DFT (r2SCAN) gives LiPbB5O10 [P21/c] a bulk modulus of 85 GPa.
DFT (r2SCAN) gives Mo2P [No. 58] a crystallographic density Dx of 8.56 g/cm^3, a decomposition energy (negative if stable) of 60 meV per atom, a cohesive energy per atom of 5.30 eV atom⁻¹ and a density of states at the Fermi energy of 0.50 per eV per atom.
DFT (r2SCAN) predicts that Li4UO5 [I4/m] has a magnetization M of 0.00 μB per atom.
DFT (r2SCAN) gives Ca3Hf2O7 [Cmc21] a shear elastic modulus of 79 GPa and a Young's modulus E of 201 GPa.
r2SCAN+rVV10 gives GeSi3C4 [P63mc] an average volume per atom of 10.7 Å³/atom.
DFT (r2SCAN) predicts that LaAlSi2 [No. 164] has a formation energy of -0.56 eV atom⁻¹.
DFT (r2SCAN) gives CaScAl [No. 139] a bulk modulus of 39 GPa.
rev-vdW-DF2 gives Lu2SeS2 [No. 166] a formation energy of -1.94 eV atom⁻¹.
DFT (r2SCAN) predicts that CsSc3Th2Se6 [No. 166] has a shear elastic modulus of 37 GPa and a Young's modulus E of 95 GPa.
DFT (r2SCAN) gives the (010) surface of Ga2AlN3 [No. 44] an EA (semi-local DFT) of 3.27 eV and an ionization energy (IE) calculated with a semilocal XC functional of 6.23 eV.
r2SCAN+rVV10 predicts that GeS2 [No. 24] has a calculated bandgap of 1.80 eV. In the lab, GeS2 (amorphous, glass) shows an optical gap of 3.2 eV (approximate).
DFT (r2SCAN) gives NiPt6Zn2 [No. 12] a maximum local magnetic moment of 1.14 μB, a magnetisation μ0M of 0.00 T, a magnitude of the spin polarisation P at the Fermi energy of 0.00 % and an energy of the lowest non-ferromagnetic order relative to the ferromagnetic state of -10 meV per magnetic atom.
r2SCAN, with faces that a learned potential relaxed and DFT didn't gives ErCu2Al3 [No. 191] an E_f (5 nm NP, from slabs relaxed by MLIP, not DFT) of -0.273 eV atom⁻¹.
hybrid DFT (HSE06) gives KNbTeO6 [P312] a calculated bandgap of 3.78 eV.
r2SCAN+rVV10 gives Mn2TaSe6 [No. 12] a lowest formation energy of an AB + BA antisite defect pair of 0.05 eV.
hybrid DFT (HSE06) gives NaInTe2 [No. 166] a calculated direct gap Eg^dir of 0.88 eV and a calculated Eg^SOC of 0.35 eV.